rhombohedral Bi, (11-20) slab, thickness t = 11.5 Å by LDA (remark: doubtful) -> density of states within about 0.2 eV of the Fermi energy 0.126 states/eV per atom
CdLi3 (space group Fm-3m), (110) slab, thickness t = 11.6 Å by GGA-PBEsol -> γ_surf 0.65 J/m2
Mn2Sb (space group P4/nmm), (100) slab, thickness t = 5.8 Å by LDA (remark: not the ground state; doubtful: it includes the strain energy of another functional's geometry) -> γ_surf 1.79 J/m2
ordered WS1.5Se0.5 (space group Cm), 2D slab, 3 monolayers by optB88-vdW (remark: doubtful) -> ionization energy 4.44 eV